PBEsol predicts that intermetallic HfNi₆Zn in P6̄m2, #187 has a magnetization M of 0.04 μB per atom.
r2SCAN+SOC gives Mo2IrO6 in P-3m1 (remark: not the ground state) a magnetization M of 0.44 μB per atom.
PBEsol gives intermetallic Fe₃CoPdIr in P3m1, #156 a magnetization M of 1.69 μB per atom.
r2SCAN gives plutonium oxyfluoride (PuOF) in P4/nmm, #129 a magnetization M of 1.67 μB per atom.
LDA predicts that Mg₂Ru₃O₈ (magnesium ruthenium oxide) in C2/m, #12 has a magnetization M of 0.07 μB per atom.
LDA gives La₄CoPdN₄ (lanthanum cobalt palladium nitride) in Cmmm, #65 a magnetization M of 0.13 μB per atom.
Measurements on unstrained AlCo2Ta (L2_1, Fm-3m) find a saturation moment per atom of 0.375 μB. PBEsol gives L21 AlCo₂Ta (under biaxial strain of -1% in the (001) plane) (remark: doubtful: the smearing may have much effect on the result) a magnetization M of 0.49 μB per atom.
rev-vdW-DF2 gives V₃NbSe₆Te₂ in P3m1, #156 (at the lattice parameters of NbZr₃Se₆Te₂) a magnetization M of 0.29 μB per atom.
r2SCAN predicts that intermetallic CoNi₄ in Immm, #71 has a magnetization M of 0.93 μB per atom.
LAK gives intermetallic CoRhPt₄ in Cmmm, #65 a magnetization M of 0.85 μB per atom.
rev-vdW-DF2 gives TiVPtS₆ (titanium vanadium platinum sulfide) in Cm, #8 (under biaxial strain of -3% in the (010) plane) a magnetization M of 0.11 μB per atom.
HSE03 gives In₂Co₂Ir₂ZrHf in P4̄m2, #115 ((001) biaxial strain, ε∥ = -2.4%, ε⊥ = 0) a magnetization M of 0.26 μB per atom.